- bare Co(0001) surface relative to amorphous HfO2 with 6.7 OH nm⁻², initial uptake of tetrakis(dimethylamido)hafnium after the inhibitor (dimethylamino)trimethylsilane (100 Pa; a full layer wherever it stays), precursor partial pressure 10 Pa: transition-state theory on optB88-vdW//r²SCAN+rVV10 (no better than guessing on published processes) (remark: r2SCAN+rVV10 missed its lab check on sticking probabilities; first steps on ideal surfaces, not a film's selectivity; one patch of a glass that a learned potential made; the limits are for a further step that takes 1 s or no time; this approach missed its lab check on selectivity; uptake on Co(0001) may be too high; uptake on HfO2 is rough) lower limit of log10 of the uptake rate on Co(0001) over that on HfO2 (150 °C) -8.5, upper limit of log10 of the uptake rate on Co(0001) over that on HfO2 (150 °C) 4.4